First-principles data

According to PBE, IrCu (space group #187) (+2.25% biaxial strain parallel to (0001)) has a DOS within ~0.2 eV of EF of 1.375 states/eV per atom, an average band velocity magnitude at EF of 2.667 10⁵ m/s and an E_strain of 18.61 meV atom⁻¹.